{"formula": "AcCdSbSe", "sg": "Pmmn", "case": "(112) surface", "xc": "r²SCAN+rVV10", "surface formation energy [J/m^2]": 0.65}
{"formula": "Pt₂NiAl(111) surface", "sg": "P4/mmm", "xc": "r2SCAN", "surface formation energy [J/m^2]": 1.82}